DFT results

Ag₂InZr(110) surface in P4mm (d_slab = 6.8 Å) was studied in DFT-LDA, where its work function Φ equals 4.18 eV.

Substitutional antimony on the silicon site in Ni₂Si₂Zr in I4/mmm (substitution level 1/10) was studied in r2SCAN meta-GGA, where its substitutional energy equals 1.72 eV.

A neutral Sb vacancy (site 2 of 2) in Ga7As5Sb2 in P1 (28-atom cell, from the pure elements) was studied in r2SCAN meta-GGA, where its E_f equals 3.01 eV.

Substitutional fluorine on the oxygen site in BaO₃Ru in P6₃mc (8.33% F-doped) was studied in GGA-PBEsol, where its density of states within about 0.4 eV of the Fermi energy equals 0.552 states/eV per atom.

The neutral aluminum self-interstitial in Al₄BaO₈Sr in P3̄1m (cell size N_atoms = 42) was studied in BEEF-vdW, where its total spin magnetic moment of the cell equals 1 μB and its largest local magnetic moment (spin contribution) equals 0.124 μB.

Co₂Sc₃Zn(101) surface in P4/mmm (d_slab = 5.9 Å) was studied in r2SCAN meta-GGA, where its work function Φ equals 3.43 eV.

Within r²SCAN+rVV10, TiFePd4 in Cmmm is found to have a density of states within about 0.4 eV of the Fermi energy of 0.624 states/eV per atom, a spin polarization around the Fermi energy of -41.42 % and a largest local magnetic moment (spin contribution) of 3.163 μB.

Within GGA-PBEsol, substitutional tungsten on the chromium site in Cr₂K₂O₇ in C2/c (substitution level 1/8) is found to have a substitutional energy of -1.15 eV.

Substitutional selenium on the bismuth site in BiNSr₂Zn in P2₁/m (substitution level 1/6) was studied in r2SCAN meta-GGA, where its a-axis lattice constant equals 7.142 angstrom, its cell length b equals 4.200 angstrom, its unit cell dimension c equals 8.966 angstrom, its average distance from the dopant site to its 2 nearest neighbors equals 2.566 angstrom and its ΔV_atom/V_atom equals -1.730 %.

The (10-10) surface of Ti2Rh3Cu in P-3m1 (11.1 Å film) was studied in HISS, where its work function Φ equals 3.99 eV.

Within HISS, LaO₄V(100) surface in P4/nbm (d_slab = 8.6 Å) is found to have a theoretical direct gap E_g,dir of 5.217 eV.

CoMo₅Ru₈ in Cm was studied in GAM, where its density of states within about 0.4 eV of the Fermi energy equals 1.062 states/eV per atom.